Calculated properties

Q: What does HSE06 give for cubic MnZrF6 (Fm-3m) (+1% biaxial strain in the (001) plane, other dimensions held)?
A: The average distance from each atom to its closest neighbor is 2.027 Å, the shortest F–X distance (X in the first shell) is 2.013 Å and the distance from fluorine to the furthest atom in its first coordination sphere is 2.152 Å.